Calculated properties

We ran HSE06 ΔSCF on r²SCAN+rVV10 geometries on a Cl atom (bonded to Zr; Cl-Zr 2.34 Å; one of 2 alike) of intact adsorbed ZrCl4 on amorphous SiO$_2$ bearing 4.1 silicon-bound CH$_3$ groups per square nanometer (surface concentration Γ = 0.69 nm⁻²) (remark: its lab check passed, but had no case like this; one small patch, and a learned potential made the glass; at best metastable, as a reacted form is lower) and found that its Cl 2p3/2 core-electron binding energy (CEBE) from the adsorbate-free substrate's vacuum level on a scale anchored to one measured line is 203.66 eV.